Computed values

formula; space group; system; functional; remark; work function [eV]
monoclinic FePd₆Zn₅(100) surface; No. 12; 13.0 Å film; DFT-PBEsol; -; 4.85
monoclinic Zr₂CoGe₂(010) surface; No. 12; 3.9 Å film; DFT-HSE06; -; 4.30
TaMo2B2; P4/mbm; (100) surface, 9.1 Å film; DFT-PBEsol; -; 4.58
TaPd₃; -; (101̄0)-oriented film, about 14 Å thick ({10-10} on the underlying hexagonal axes), with Ni for the outermost Pd; WC; -; 4.68
Ti4TaRu; C2/m; (010) surface, 11.1 Å film; r2SCAN+SOC; -; 4.45
tetragonal CuFeSb(100) surface; No. 129; 5.8 Å film; DFT-r2SCAN; -; 4.47
Sc2ZrCo3; P4/mmm; (110) surface, 8.8 Å film; HSEsol; -; 4.22
tetragonal NbGeAs(100) surface; No. 129; 10.7 Å film; TASK; -; 4.08
monoclinic Mg₂Pd₃As₂(100) surface; No. 12; 9.5 Å film; DFT-PBEsol; -; 4.56
tetragonal AgAl₃(110) surface; No. 129; 10.2 Å film; DFT-PBEsol; -; 4.48
Y2Pt2Sn; P4/mbm; (100) surface, 3.8 Å film; HISS+SOC; -; 3.38
tetragonal TaFe₂Pt(100) surface; No. 119; 5.6 Å film; HSEsol; -; 4.66
tetragonal Nb₂VAu(110) surface; No. 123; 4.6 Å film; r2SCAN+SOC; -; 4.25
YC; C2/m; (010) surface, 8.7 Å film; DFT-PBEsol; -; 3.22
monoclinic Pd₆AuSb₂(010) surface; No. 12; 6.2 Å film; DFT-PBEsol; -; 4.90
tetragonal Ti₅PdSb₂(101) surface; No. 140; 11.5 Å film; DFT-r2SCAN; -; 3.89
tetragonal RuIr₂Co(100) surface; No. 139; 3.7 Å film; BLYP; -; 4.66
Co4PtNi8; C2/m; (110) surface, 9.6 Å film; DFT-r2SCAN; -; 4.47
LaZn2GaGe; Imm2; (010) surface, 6.4 Å film; r2SCAN+SOC; -; 4.04
orthorhombic Pd₅In₂Ge(100) surface; No. 55; 11.2 Å film; v2-sregTM; -; 4.44
rhombohedral MnNiSTe; No. 160; two-dimensional crystal, 2 layers; DFT (LDA); doubtful; 4.89
tetragonal Au₂Zn₂In(100) surface; No. 139; 9.2 Å film; BEEF-vdW; -; 4.42
orthorhombic Pd₃Sb₂(010) surface; No. 72; 10.9 Å film; r2SCAN+rVV10; -; 4.64
cubic LiZrPtGa(110) surface; No. 216; 11.1 Å film; WC; -; 3.24
orthorhombic ScAu₃(100) surface; No. 59; 9.6 Å film; TASK; -; 4.01
SrAg₂In₅; -; (010)-oriented film, about 12 Å thick (on the ordered crystal's own axes), with Pb for the outermost In; DFT-r2SCAN; -; 3.65
WOF3; Cmcm; sheet, 2 layers; r2SCAN+SOC; -; 5.64
Ru2CoNi2Al5; P4mm; (110) surface, 4.2 Å film; DFT (LDA); -; 4.88
monoclinic Au₃In₂Bi₂(001) surface; No. 12; 17.2 Å film; r2SCAN+D3(BJ)+SOC; -; 3.99
V3Mo2Rh; P4/mmm; (110) surface, 6.4 Å film; r2SCAN+SOC; -; 4.71
ReB2-type ruthenium diboride(101̄0) surface; No. 194; 10.0 Å film; DFT (LDA); -; 5.23
hexagonal YbPt₂B(112̄0) surface; No. 180; 6.2 Å film; r2SCAN+SOC; -; 3.92